{"compound": "monoclinic Bi2ScCrO6", "space_group": "P21/c, No. 14", "method": "r2SCAN+U and HSE06", "strongest infrared line [cm-1]": 382, "strongest infrared line's intensity [km/mol]": 1289, "total infrared intensity [km/mol]": 12047, "highest polar longitudinal frequency [cm-1]": 640}